Calculated properties

1. trigonal Ru$_2$Ni$_5$Ge$_2$Si$_2$ (P3m1, trigonal): r2SCAN unit-cell edge length a 3.944 Å, lattice parameter c 10.10 Å
2. beta-magnesium molybdate, vanadium atom occupying a Mo lattice site (site 2 of 2), 1 in every 4 substituted: LDA+U+SOC net magnetic moment of the simulation cell (spin only) 0.998 Bohr magnetons, largest single-site spin moment (m$_{max}$) 0.330 Bohr magnetons, maximum magnitude of the site-projected orbital moment 0.008 Bohr magnetons
3. rhombohedral BaPdZn$_2$ (R3m, rhombohedral), (11$\bar{2}$0) slab, 4.4 Å slab: r2SCAN calculated band gap E$_g$ 0.0 eV
4. orthorhombic Sr$_5$Cu$_3$ (Fmmm, orthorhombic): SOGGA11 electronic density of states near the Fermi level (within about 0.4 eV) 0.753 states/eV per atom